Simulation summary

DFT (r2SCAN) gives Zn₂SiO₄ (zinc silicate) (space group I4̄2d, #122) (+0.75% (001) biaxial strain) an E(ε) − E(0) of 0.501 meV per atom and a mean in-plane stress (negative in compression) of 1.065 GPa.

DFT (PBEsol) gives Mg₆S₄TeSe (space group P3, #143) (-1.2% (0001) biaxial strain) an E(ε) − E(0) of 1.794 meV per atom and a mean in-plane stress (negative in compression) of -0.977 GPa.

PET-MAD-S 1.6 (machine-learned potential) gives FeB-type titanium monosilicide (space group Pnma, #62) (+2.25% (001) biaxial strain) an E(ε) − E(0) of 13.50 meV per atom and a mean in-plane stress (negative in compression) of 6.263 GPa.

DFT (r2SCAN) predicts that Sc₂LuN₃ (space group Immm, #71) (uniaxially strained by +2.4% along [001]) has an E(ε) − E(0) of 7.681 meV per atom and a longitudinal stress in uniaxial tension (+) or compression (−) of 8.770 GPa.

MACE-MPA-0 (machine-learned potential) predicts that Pt3NiSi4 (space group Pm) (-1.5% biaxial strain in the (001) plane) has an E(ε) − E(0) of 5.156 meV per atom and a mean in-plane stress (negative in compression) of -3.880 GPa.

DFT (PBEsol) predicts that Si₂CGe (space group Cm, #8) (-2.4% (010) biaxial strain) (remark: doubtful) has an E(ε) − E(0) of 12.72 meV per atom.

DFT (PBEsol) predicts that GeSi2N4 (space group Imma) (+2.4% uniaxial strain along [100], other dimensions held) (remark: doubtful) has an E(ε) − E(0) of 9.080 meV per atom.

DFT (PBEsol) predicts that ordered InAs₀.₅P₀.₅ (space group P3m1, #156) (-1% (0001) biaxial strain) has an E(ε) − E(0) of 2.201 meV per atom and a mean in-plane stress (negative in compression) of -1.330 GPa.

DFT (PBEsol) gives ordered Sn₀.₅Si₀.₅O₂ (space group Cmmm, #65) (+1.5% (001) biaxial strain) an E(ε) − E(0) of 5.181 meV per atom and a mean in-plane stress (negative in compression) of 5.795 GPa.

Stillinger-Weber (force field) gives Zn₃Cd₃S₅Se (space group Cm, #8) (+1% (001) biaxial strain) an E(ε) − E(0) of 1.895 meV per atom and a mean in-plane stress (negative in compression) of 1.335 GPa.

EAM (force field) gives Ni₆FePt (space group Fm3̄m, #225) (-1.5% (001) biaxial strain) an E(ε) − E(0) of 3.008 meV per atom and a mean in-plane stress (negative in compression) of -3.023 GPa.

DFT (PBE) predicts that kesterite-type copper zinc tin sulfide (+3.38% [100]/[001] shear strain) has an E(ε) − E(0) of 3.012 meV per atom and a τ_shear of 1.402 GPa.

PET-MAD-S 1.6 (machine-learned potential) gives ordered Ge₁.₅Si₁.₅N₄ (space group Cc, #9) (+4.5% [010]/[001] shear strain) an E(ε) − E(0) of 7.718 meV per atom and a τ_shear of 4.838 GPa.

PBE+D3(BJ) gives cinnabar-type mercuric selenide (+1.5% (0001) biaxial strain) an E(ε) − E(0) of 1.331 meV per atom and a mean in-plane stress (negative in compression) of 0.536 GPa.

PBE+D3(BJ) gives Hg2SSe (space group P3m1) (+1.2% biaxial strain in the (0001) plane) an E(ε) − E(0) of 1.787 meV per atom and a mean in-plane stress (negative in compression) of 0.903 GPa.

Stillinger-Weber (force field) predicts that ordered CdS₀.₈Se₀.₂ (space group R3m, #160) (-1.6% (101̄0) biaxial strain) has an E(ε) − E(0) of 5.329 meV per atom and a mean in-plane stress (negative in compression) of -2.137 GPa.